Computed values

Formula; Space group; Case; Theory; Remark; Result
ε-dititanium nitride (001) surface; P42/mnm; thickness t = 6.0 Å; r2SCAN; -; work function Φ 3.07 eV
MoTe2 (molybdenum ditelluride); -; Mo-site Al in a sheet, 1 out of 12; PBEsol; doubtful; substitution energy 2.43 eV
ordered W0.2Mo0.8S2; Cm; free-standing 2D crystal, 1 ML; rVV10; -; CBM depth below vacuum 4.41 eV
Sc3Rh2Al; P4/mmm; -; PET-OMAD-S (machine-learned potential); -; "elastic modulus C44 59.06 GPa; isotropic Poisson ratio (VRH) 0.351"
AuBa4Rh2Zn; P-6m2; neutral missing Au atom, supercell size: 32 atoms; PBEsol; -; DOS near E_F (about ±0.4 eV) 0.741 states/eV per atom
N4Nb2TaTi; P4mm; neutral missing Ti atom, supercell size: 32 atoms; r2SCAN; -; DOS near E_F (about ±0.4 eV) 0.369 states/eV per atom
Cd2Te3Zn; C2; -; PET-MAD-S 1.6 (machine-learned potential); -; frequency of the lowest Γ-point optical mode (negative values denote imaginary frequencies) 39.37 1/cm
Al5Ni3Pt2; P4/mmm; neutral missing Ni atom (8-fold site), supercell size: 40 atoms; r2SCAN; -; DOS near E_F (about ±0.4 eV) 0.384 states/eV per atom
ordered In0.5Al0.5As0.625Sb0.375; Cm; neutral Sb-on-In antisite defect (site 3 of 4), relative to the pure elements, supercell of 32 atoms; vdW-DF-C09; doubtful: it includes the strain energy of another functional's geometry; defect formation enthalpy ΔH_f 1.60 eV
Cu2S3Zr; -; neutral Cu-on-S antisite defect (next to 3 Cu and 1 Zr) in a sheet, supercell size: 36 atoms; r2SCAN; -; "separation of the outermost nuclei along the surface normal 3.187 Å; average outward displacement of the defect's nearest neighbors 0.016 Å; greatest distance moved by any host atom 0.248 Å"
Ge (germanium); P43212; substitutional Pd dopant (site 1 of 2), 1 out of 48; r2SCAN+SOC; doubtful: it includes the strain energy of another functional's geometry; substitution energy 0.85 eV
InGa6Sb7; P1; neutral In-on-Sb antisite (site 7 of 7), 28-atom cell; HSE06; -; calculated ε(lowest unoccupied) − ε(highest occupied) 0.000 eV
MnMoTa2 (110) surface; P4/mmm; thickness t = 4.4 Å; PBEsol; -; surface energy per unit area 2.95 J m-2
Hf2Zr2S3Se5; P1; neutral S vacancy (site 3 of 3), 24-atom cell; r2SCAN+D3(BJ); -; "average outward displacement of the defect's nearest neighbors 0.084 Å; greatest distance moved by any host atom 0.130 Å"
Be17Zr2; R-3m; Y substituting for Zr, 1 in 4; optB88-vdW; -; DOS near E_F (about ±0.4 eV) 0.168 states/eV per atom
Au3CuNi2Sn6; P-31m; Au-site Li (next to 2 Ni and 6 Sn), 1 out of 9; r2SCAN; -; "unit-cell parameter a 7.176 Å; lattice parameter c 5.331 Å; avg. dopant–NN distance (8 neighbors) 2.795 Å; ΔV/V (per-atom volumes) -0.347 %"